At the HISS level, a hafnium-for-yttrium substitution (Hf_Y) in Al3Si2Y2 in C2/m, No. 12 (1 of 8 replaced) shows a density of states within about 0.4 eV of the Fermi level of 0.215 states/eV per atom.
According to optB88-vdW, W substituting for Mo in MoCuAl4 in P4/mmm (1 in 4) has a density of states within about 0.4 eV of the Fermi level of 0.502 states/eV per atom.
According to HSE03, an aluminum-for-germanium substitution (Al_Ge) (9-fold site) in Ge4Ni4Pd3 in Imm2, No. 44 (1 of 12 replaced) has a density of states within about 0.4 eV of the Fermi level of 0.329 states/eV per atom.
According to HSE06, a silicon-for-antimony substitution (Si_Sb) in SbY2 in I4/mmm, No. 139 (1 of 10 replaced) has a density of states within about 0.4 eV of the Fermi level of 0.871 states/eV per atom.
At the AM05 level, a neutral native oxygen interstitial (O_i) in O6Rh2Sr in P-31m, No. 162 (27-atom simulation cell) shows a density of states within about 0.4 eV of the Fermi level of 0.696 states/eV per atom, a spin polarisation near the Fermi level of -1.89 %, a net spin moment of the cell of 7.584 μB and a largest spin moment on one atom of 0.873 μB.
According to PBEsol, Co2Fe9Mn in P4/mmm, No. 123 has a density of states within about 0.4 eV of the Fermi level of 0.966 states/eV per atom, a spin polarisation near the Fermi level of 18.91 % and a largest spin moment on one atom of 2.540 μB.
At the PBEsol level, a neutral Ti vacancy (next to 5 Se and 1 Te) in a sheet of Hf2Ti2Se7Te (36-atom cell) shows a density of states within about 0.4 eV of the Fermi level of 0.252 states/eV per atom.
According to LDA, Fe5Ni7Pt4 in Pmmm, No. 47 has a density of states within about 0.4 eV of the Fermi level of 1.050 states/eV per atom, a spin polarisation near the Fermi level of -39.16 % and a largest spin moment on one atom of 2.865 μB.